First-principles data

At the r2SCAN level, orthorhombic Al3CoLa in Pnma shows a mean Bader charge (La) of 1.17 e, a mean Bader charge (Co) of -3.36 e and a mean Bader charge (Al) of 0.73 e.
At the r2SCAN with spin–orbit coupling level, SrInAlTe4 in P4/nbm shows a valence spin splitting of 0.00 meV, a valence spin splitting coefficient α of 0.00 eV Å, a conduction spin splitting of 0.00 meV and a conduction spin splitting coefficient α of 0.00 eV Å.